Compound & Space group & Case & Functional & Remark & Result & lab value \\
\hline
TlLiS & P3m1, no. 156 & +1.12% shear deformation between [0001] and [11̄00] & r2SCAN+D4 & - & min. optical phonon freq. at Γ (imag. as negative) 102.6 1/cm; ε_∞ (isotropic average) 6.225; mean long-wavelength refractive index 2.495 & - \\
CuCs₅O₂Te & P4/mmm, no. 123 & - & MACE-MPA-0 (machine-learned potential) & - & B_0 20 GPa & - \\
Ga2Al4N3As3 & Cm & - & PET-MAD-S 1.6 (machine-learned potential) & without LO-TO splitting & top zone-centre optical mode 700 1/cm & - \\
SnPb₂SeS₂ & C2/c, no. 15 & - & MACE-MPA-0 (machine-learned potential) & - & formation energy -0.5 eV atom⁻¹ & - \\
Te₂As₂S & R3̄m, no. 166 & - & PET-MAD-S 1.6+D3(BJ) (machine-learned potential) & - & atomic volume 26 Å³ per atom & - \\
rhodium monoarsenide & P6₃/mmc, no. 194 & - & r2SCAN & - & theoretical density 9.152 g/cc; mean NN distance 2.532 angstrom; lattice parameter along the a axis 3.691 angstrom; c-axis length 5.469 angstrom; mean As-site bond distance (CN = 6) 2.532 angstrom & RhAs (cherepanovite, Pnma): density 9.72 g/cm³ (natural mineral with minor Ru, Pt, Ni, calculated from X-ray cell) \\
NaGaSe2 & P-3m1 & on the lattice of NaAlSe2 & DSH & - & calculated energy gap 1.9 eV & - \\
ZnCdBe₂Te₄ & I4̄, no. 82 & - & PET-OMAD-S (machine-learned potential) & without LO-TO splitting & top zone-centre optical mode 470 1/cm & - \\
La₆As₂SbBi₂P & C2/m, no. 12 & - & PBEsol & - & polycrystalline longitudinal sound velocity 3.952 km s⁻¹; transverse sound velocity v_t of the polycrystalline aggregate 2.225 km s⁻¹; Debye characteristic temperature from elastic data 234.3 K & - \\
AlCu₂Mg₂ & Immm, no. 71 & using the Mg₂Pd₂Al cell parameters & r2SCAN & - & mean NN distance 2.615 angstrom; mean Cu-site bond distance (CN = 10) 2.744 angstrom & - \\
AlIn₂Y₃ & P4/mmm, no. 123 & - & rMS-RPBEl & - & atomic volume 26 Å³ per atom & - \\
MoNbSeTe₃ & P3m1, no. 156 & - & r2SCAN+rVV10 & doubtful: two programs disagree under rVV10 & net magnetization 0.1 Bohr magnetons per atom & - \\
ZnMoNb₂ & P4/mmm, no. 123 & [110] axis strained uniaxially by -2.25% & optB88-vdW & - & atomic volume 16 Å³ per atom & - \\
AlHg₂CuSe₄ & I4̄, no. 82 & - & PBEsol & doubtful & directionally averaged lattice thermal conductivity κ_L at room temperature 1.256 W/m-K; c-axis κ_lat at room temperature 1.182 W/m-K; isotropic average of the lattice thermal conductivity tensor at room temperature in the absence of isotopic disorder 1.259 W/m-K & - \\
Ni₂Ti₂Si & Immm, no. 71 & - & PBEsol & - & atomic volume 13 Å³ per atom & - \\
Ca4TaNbN6 & C2 & - & HISS & - & CBM effective mass 0.52 m0 & - \\